HfSeTe [P21/m, monoclinic], 2D form, 2-layer stack by r2SCAN+rVV10 => electron affinity 4.91 eV
MgCd2Zn2S5 [Imm2, orthorhombic], (010) slab, 7.9 Å thick film by DFT (PBEsol) => electron affinity 4.01 eV
BaTlAs [P3m1, trigonal], (11-20) slab, 9.2 Å thick film by HISS+SOC => electron affinity 2.62 eV
CdSnSb2 [I-42d], (110) surface, 4.6 Å film by DFT (PBEsol) => electron affinity 4.26 eV
Mo2SSe2Te [Cm, monoclinic], 2D form, 3-layer stack by HSE06+D3 (remark: doubtful) => electron affinity 3.41 eV
BaNiO2, film, in (100) orientation,, thickness: approx. 14 Å by hybrid DFT (HSE06) => electron affinity 2.91 eV
KLiCu2Cl4 [I222, orthorhombic], (010) slab, 11.0 Å thick film by DFT (r2SCAN) => electron affinity 2.78 eV
ordered CdS0.4Se0.6 [C2, monoclinic], (100) slab, 18.9 Å thick film by DFT (PBEsol) => electron affinity 5.12 eV
ordered PdSe0.5S1.5 [P21, monoclinic], (100) slab, 17.3 Å thick film by DFT (r2SCAN) => electron affinity 4.63 eV
AsP3 [Pm, monoclinic], 2D form, 1-layer-thick film by r2SCAN+D3(BJ) (remark: doubtful) => electron affinity 3.98 eV
TiMnS4 [P2/m, monoclinic], 2D form, 1-layer-thick film by DFT (r2SCAN) => electron affinity 5.76 eV
PbCdSn2Te4 [C2/m, monoclinic], (010) slab, 4.4 Å thick film by DFT (PBEsol) => electron affinity 3.77 eV
Cu2MoCl6 [R3, rhombohedral], 2D form, 1-layer-thick film by HSE06+D3(BJ) (remark: doubtful) => electron affinity 6.05 eV
CaSn2S5 [Pmmn, orthorhombic], 2D form, 2-layer stack by HISS => electron affinity 4.61 eV
RbNaZnS2 [C2/c, monoclinic], (001) slab, 10.6 Å thick film by DFT (LDA) => electron affinity 2.62 eV
InGa2AsSb2 [Cm, monoclinic], (010) slab, 6.5 Å thick film by hybrid DFT (HSE06) => electron affinity 4.33 eV
BiF3 [Pnma], (100) surface, 13.0 Å film by DFT (r2SCAN) => electron affinity 2.73 eV
orthorhombic perovskite strontium stannate [Pnma, orthorhombic], (001) slab, 11.4 Å thick film by DFT (PBEsol) => electron affinity 4.59 eV
silver gallium telluride (AgGaTe2) [R3m, rhombohedral], (11-20) slab, 11.1 Å thick film by hybrid DFT (HSE06) => electron affinity 4.40 eV
ordered Hf0.5Ti0.5Te2 [Imma, orthorhombic], (110) slab, 5.5 Å thick film by WC => electron affinity 4.75 eV
Sr2In2O5 [C2/m], (100) surface, 14.4 Å film by hybrid DFT (HSE06) => electron affinity 2.01 eV
strontium zirconate (SrZrO3) [C2/c, monoclinic], (001) slab, 11.1 Å thick film by DFT (PBEsol) => electron affinity 1.81 eV
AgBi2Se3Cl [P21/m, monoclinic], (010) slab, 4.1 Å thick film by hybrid DFT (HSE06) => electron affinity 3.76 eV
IrAsTe [Pca21, orthorhombic], (010) slab, 12.3 Å thick film by DFT (r2SCAN) => electron affinity 4.44 eV